Simulation summary

When rhombohedral NiMnO2 [R-3m] (start: HSE06) is calculated with spin-polarised G₀W₀@HSE06, the energy of the lowest unoccupied d state relative to the CBM (G0W0 on HSE06) is 0.64 eV.
When hexagonal Li7BaCd2 [P6/mmm] is calculated with r²SCAN, the mean atomic volume is 24 Å³ per atom.